{"formula": "In_As near the HfO2/In-terminated InAs(001) interface", "case": "5.0 Å into the InAs from interface 2, the lower cation-terminated (001) face of InAs against HfO2, at a site bonded to 4 In", "xc": "HISS", "remark": "one site in one model; one charge is only metastable; the same calculation in HSE06 missed its lab check", "energy of the +2/+1 transition level relative to the valence-band edge of InAs [eV]": -0.02, "energy of the -1/-2 transition level relative to the valence-band edge of InAs [eV]": 0.92}